B2GP-PLYP-D3(BJ)//ωB97X-D3(BJ) predicts that the gas-phase ion-pair formation e⁻ + MgH(iPr) → MgH⁻ + iPr⁺ + e⁻ (remark: not checked against measurements) has a thermochemical reaction threshold ΔE(0 K) of 8.75 eV.
CCSD(T)//ωB97X-D3(BJ) predicts that the gas-phase dissociative electron attachment e⁻ + B(vinyl)Cl2 → BCl2⁻ + C2H3 (remark: not checked against measurements) has a thermochemical reaction threshold ΔE(0 K) of 3.53 eV.
B2GP-PLYP-D3(BJ)//ωB97X-D3(BJ) predicts that the gas-phase ion-pair formation e⁻ + W(O)Me → WMe⁺ + O⁻ + e⁻ (remark: not checked against measurements) has a thermochemical reaction threshold ΔE(0 K) of 13.39 eV.
CCSD(T)//ωB97X-D3(BJ) predicts that the gas-phase dissociative ionization e⁻ + AlMe2(NHMe) → AlMe2⁺ + NHMe + 2 e⁻ (remark: not checked against measurements) has a thermochemical reaction threshold ΔE(0 K) of 10.58 eV.